First-principles data

formula  space group  theory  theoretical band gap [eV]
FeGeO3  Pmma  r²SCAN+U  1.15
Cs4B6Sb11  R3, no. 146  HSE06  1.13